{"formula": "monoclinic HfO2", "sg": "P21/c, no. 14", "case": "F–Nb defect pair (F_i–Nb_Hf)", "xc": "r²SCAN", "remark": "Nb_Hf–F_i can rearrange into a lower defect; the host may rearrange around F_i(0); F_i can rearrange into a lower defect", "binding energy (positive if they attract) (Nb_Hf(+1) + F_i(0) → Nb_Hf–F_i(+1)) [eV]": 0.08}